First-principles data

When Pd₆GaSn₂ (P6̄2m, No. 189) is calculated with r²SCAN, the average Pd Bader charge is -0.34 e, the average Ga Bader charge is 0.63 e and the average Sn Bader charge is 0.72 e.

When UPb₃ (Pm3̄m, No. 221) is calculated with r²SCAN, the average U Bader charge is 1.33 e and the average Pb Bader charge is -0.44 e.

We ran r²SCAN on LaNi₄Pt (Cmmm, No. 65) and found that its average La Bader charge is 1.56 e, its average Ni Bader charge is -0.14 e and its average Pt Bader charge is -0.98 e.

We ran r²SCAN on Hf₄CO (I4₁md, No. 109) and found that its average Hf Bader charge is 0.99 e, its average C Bader charge is -2.42 e and its average O Bader charge is -1.53 e.

When GaAl (C2/m, No. 12) is calculated with r²SCAN, the average Ga Bader charge is -0.43 e and the average Al Bader charge is 0.43 e.

When Ca₂CuSb₂ (Cmc2₁, No. 36) is calculated with r²SCAN+rVV10, the average Ca Bader charge is 1.39 e, the average Cu Bader charge is -0.16 e and the average Sb Bader charge is -1.31 e.

When CeRuSiH (P4/nmm, No. 129) is calculated with r²SCAN, the average Ce Bader charge is 1.66 e, the average Ru Bader charge is -1.04 e, the average Si Bader charge is 0.07 e and the average H Bader charge is -0.69 e.

When Nb₅Ru₆Sn (Immm, No. 71) is calculated with r²SCAN, the average Nb Bader charge is 1.15 e, the average Ru Bader charge is -1.03 e and the average Sn Bader charge is 0.41 e.

We ran r²SCAN on TaVIrPt (Pmmm, No. 47) and found that its average Ta Bader charge is 1.38 e, its average V Bader charge is 1.10 e, its average Ir Bader charge is -1.19 e and its average Pt Bader charge is -1.29 e.

We ran r²SCAN+rVV10 on C₂₂H₂₆CdN₈O₆ (P1̄, No. 2) and found that its average Cd Bader charge is 1.30 e, its average C Bader charge is 0.22 e, its average O Bader charge is -0.58 e, its average N Bader charge is -0.72 e and its average H Bader charge is 0.12 e.

We ran r²SCAN+rVV10 on Cm4O3Br4 (Pmm2) and found that its average Bader charge of Cm is 1.75 e, its average O Bader charge is -1.33 e and its average Br Bader charge is -0.73 e.

We ran r²SCAN on ZrMo₆S₈ (R3̄, No. 148) and found that its average Zr Bader charge is 2.11 e, its average Mo Bader charge is 0.95 e and its average S Bader charge is -0.98 e.

We ran r²SCAN+rVV10 on C₁₂H₁₀ClF₃O₃ (P1̄, No. 2) and found that its average C Bader charge is 0.42 e, its average H Bader charge is 0.07 e, its average O Bader charge is -1.19 e, its average Cl Bader charge is -0.18 e and its average F Bader charge is -0.68 e.

We ran r²SCAN on Sr₈La₃Ru₃O₂₁ (P1, No. 1) and found that its average Sr Bader charge is 1.60 e, its average La Bader charge is 2.13 e, its average Ru Bader charge is 2.13 e and its average O Bader charge is -1.22 e.

When La₃AgIn₂ (P4/mmm, No. 123) is calculated with r²SCAN, the average La Bader charge is 1.21 e, the average Ag Bader charge is -1.20 e and the average In Bader charge is -1.21 e.

When NiPt₃Ge (Pnma, No. 62) is calculated with r²SCAN, the average Ni Bader charge is 0.42 e, the average Pt Bader charge is -0.41 e and the average Ge Bader charge is 0.82 e.

When PbHgTeO₆ (P3̄1c, No. 163) is calculated with r²SCAN, the average Pb Bader charge is 2.18 e, the average Hg Bader charge is 1.25 e, the average Te Bader charge is 3.37 e and the average O Bader charge is -1.13 e.

We ran r²SCAN on BaIr2AsP (I4mm) and found that its average Ba Bader charge is 1.30 e, its average Ir Bader charge is -0.41 e, its average As Bader charge is -0.23 e and its average P Bader charge is -0.25 e.

We ran r²SCAN+rVV10 on AuGaSe₂ (Cc, No. 9) and found that its average Au Bader charge is 0.01 e, its average Ga Bader charge is 1.06 e and its average Se Bader charge is -0.53 e.

When Ba₂Y₃Sn₄ (P2₁/c, No. 14) is calculated with r²SCAN, the average Ba Bader charge is 1.18 e, the average Y Bader charge is 1.55 e and the average Sn Bader charge is -1.75 e.

We ran r²SCAN on Y₅Pt₂Ge₅ (C2/m, No. 12) and found that its average Y Bader charge is 1.71 e, its average Pt Bader charge is -1.57 e and its average Ge Bader charge is -1.08 e.

When C₄H₁₂Cl₃N₄O₂Rh (P1̄, No. 2) is calculated with r²SCAN+rVV10, the average Rh Bader charge is 1.18 e, the average C Bader charge is 0.66 e, the average O Bader charge is -0.81 e, the average N Bader charge is -0.94 e, the average H Bader charge is 0.28 e and the average Cl Bader charge is -0.62 e.

We ran r²SCAN on LiO₃ (Imm2, No. 44) and found that its average Li Bader charge is 0.91 e and its average O Bader charge is -0.30 e.

When Ba2Hg (I4/mmm) is calculated with r²SCAN+rVV10, the average Ba Bader charge is 0.81 e and the average Hg Bader charge is -1.62 e.